Computed values

Formula & Space group & Method & Average volume per atom [Å³/atom] \\
\hline
monoclinic Ba$_{3}$Mn$_{2}$TaO$_{9}$ & C2/m & r2SCAN+U & 12.9 \\